Compound & System & Method & Remark & Result \\
\hline
an isolated pair of neutral Cu and Tc atoms & lowest electronic state found, relative to the separate atoms & scalar-relativistic MP2 & not checked against measurements & two-body interaction energy at 2 Å separation -0.346 eV; two-body interaction energy at 2.2 Å separation -1.153 eV \\
gas-phase negative-ion formation process SbBr + e⁻ → Br⁻ + Sb & - & ωB97M-V//ωB97X-D3(BJ) & not checked against measurements & reaction threshold energy from thermochemistry at 0 K -0.65 eV \\
the gas-phase dissociative ionization e⁻ + CH3I → CH2I + H⁺ + 2 e⁻ & - & CCSD(T)//ωB97X-D3(BJ) & - & reaction threshold energy from thermochemistry at 0 K 17.87 eV \\
amorphous In-Ga-Zn-O (In:Ga:Zn = 1:1:4) & Zn atom (neighbours O at 1.91, 2.05, 2.05 and 2.07 Å; nearest metal Ga at 2.68 Å; 2.16 Å from the defect) at an O vacancy (charge +2; the missing O was bonded to 4 Zn; nearest metals Zn at 2.0 Å, Zn at 2.1 Å, Zn at 2.2 Å, Zn at 2.8 Å and Zn at 3.3 Å) & LAK on r2SCAN geometries & such values missed their lab check; a learned potential made the glass & ⁶⁷Zn quadrupole coupling constant (C_Q) 19.5 MHz; η (EFG) 0.83 \\
gas-phase reaction Hf(CH3)2Cp2 + HOSiH2OSiH2OH → Hf(OSiH2OSiH2OH)(CH3)Cp2 + CH4 & path: proton relay through the neighboring OH; second reactant: a molecular model of a pair of neighbouring silanols; surface modeled: silica & transition-state theory with Eckart tunneling on PW6B95-D3(BJ)//ωB97X-D3(BJ) & not checked against measurements; the direct proton transfer may be lower & log10 of the high-pressure-limit rate constant (cm³ molecule⁻¹ s⁻¹) at 100 °C -17.9; log10 of the high-pressure-limit rate constant (cm³ molecule⁻¹ s⁻¹) at 200 °C -17.9; log10 of the high-pressure-limit rate constant (cm³ molecule⁻¹ s⁻¹) at 300 °C -17.9; log10 of the high-pressure-limit rate constant (cm³ molecule⁻¹ s⁻¹) at 400 °C -17.8 \\
Langmuir–Hinshelwood step N(CH3)2* + H2O* → HN(CH3)2* + OH* on Mo(110) & - & harmonic transition-state theory on r2SCAN+rVV10//rev-vdW-DF2 & the same calculation in rev-vdW-DF2 missed its lab check on barriers & log10 k_fwd (s⁻¹ per site, unit coverages) at 200 °C 7.3; log10 k_fwd (s⁻¹ per site, unit coverages) at 300 °C 8.2; log10 k_fwd (s⁻¹ per site, unit coverages) at 400 °C 8.8; log10 of the reverse reaction rate per site in s⁻¹ at unit coverages and 300 °C 3.1 \\
the fourth transition state in the aqueous cleavage of the Si-O bond of SiF3-OSi(OH)3 (a cluster model of SiO2) by water (helped by H2SO4) & 3 further explicit waters, etchant at 1 mol/L, its parts already together, associative path; at this point: Si-O breaks & B3LYP-D4/C-PCM & the vibrations don't confirm a saddle & Si–O(leaving group) distance 2.758 Å; magnitude of the imaginary vibrational frequency 30 1/cm \\
gas-phase dissociative electron attachment e⁻ + AlH(NMe2)2 → Al(NMe2)2 + H⁻ & - & CCSD(T)//ωB97X-D3(BJ) & not checked against measurements & reaction threshold energy from thermochemistry at 0 K 2.99 eV \\